Within DFT (r2SCAN), Sc4SbS2 (Cmcm) is found to have a magnetic moment of 0.0 μB per atom.
Within DFT (r2SCAN), Ca₂TiO₄ (No. 55) is found to have a magnetic moment of 0.0 μB per atom.
Within DFT (r2SCAN), LaAsO₄ (lanthanum arsenate) (No. 88) is found to have a magnetic moment of 0.0 μB per atom.
Nb3Te2 (I4/mmm) was studied in r²SCAN+D4, where its magnetic moment equals 0.0 μB per atom.
SnSb₄Se₅S₂ (No. 164) was studied in r²SCAN+rVV10, where its magnetic moment equals 0.0 μB per atom.
HoBiS3 (Pnma) was studied in DFT (r2SCAN) (remark: 4f moments left out), where its magnetic moment equals 0.0 μB per atom.
Th₂Se₅ (No. 60) was studied in r²SCAN+rVV10, where its magnetic moment equals 0.0 μB per atom.
Li₂NiO₃ (No. 12) was studied in DFT (r2SCAN), where its magnetic moment equals 0.0 μB per atom.
Within DFT (r2SCAN), ThTaN₃ (No. 62) is found to have a magnetic moment of 0.0 μB per atom.
ω-RuCu₂Al₇ was studied in DFT (r2SCAN), where its magnetic moment equals 0.0 μB per atom.
Ba₃ZnO₄ (No. 62) was studied in DFT (r2SCAN), where its magnetic moment equals 0.0 μB per atom.
LiNbO3-type zinc metastannate (No. 161) was studied in HSEsol, where its magnetic moment equals 0.0 μB per atom.